Simulation summary

With r²SCAN, we obtain for the (100) surface of VMoTaO6 (P-421m) (7.1 Å film) an ionization potential of 5.31 eV. Calculations on a two-dimensional crystal of GaAlSe3 (gallium aluminum selenide) (C2/m) (1 layer thick) with GAM yield an ionization potential of 6.04 eV. With HSE, we obtain for the (11-20) face of CsTlTe (cesium thallium telluride) (P3m1) (7.5 Å slab) an ionization potential of 3.56 eV. With vdW-DF3-opt2, we obtain for the (001) face of titanium diselenide (TiSe2) (Fd-3m) (5.0 Å slab) an ionization potential of 5.69 eV. With HISS, we obtain for the (11-20) SnSi8C surface (R3m) (3.8 Å slab) an ionization potential of 5.59 eV. With MS-B86bl, we obtain for the (001) face of La2GaN3 (lanthanum gallium nitride) (C2/c) (11.9 Å slab) an ionization potential of 3.72 eV. Calculations on a sheet of U2O4BrCl with optB86b-vdW+U+SOC yield an ionization potential of 7.57 eV. Calculations on the (001) wolframite-type iron vanadate surface (P2/c) (9.5 Å slab) with HISS (remark: not the ground state) yield an ionization potential of 8.57 eV. With r²SCAN+rVV10, we obtain for a neutral Te-on-Se antisite (site 2 of 2) in a sheet of Mo4S5Se2Te (36-atom cell) (remark: doubtful) an ionization potential of 5.44 eV. With HSE, we obtain for the (110) Cu2HgSiS2Se2 surface (Fmm2) (8.3 Å slab) an ionization potential of 6.09 eV. Calculations on the (010) surface of Ca4AgCuN2 (Amm2) (3.5 Å film) with r²SCAN yield an ionization potential of 2.60 eV. Calculations on the (11-20) ordered Mg0.5Cd0.25Hg0.25Te surface (P3m1) (4.6 Å slab) with SOGGA yield an ionization potential of 5.54 eV.